amorphous InGaZnO4 (cooled at 3 K/ps), O atom (bonded to 2 In, 1 Ga and 1 Zn at 1.88 to 2.25 Å), defect-free, quenched sample 6 by HSE06 on r2SCAN geometries (remark: such values missed their lab check; a learned potential made the glass) → ¹⁷O quadrupole coupling C_Q (eQV_zz/h) -2.56 MHz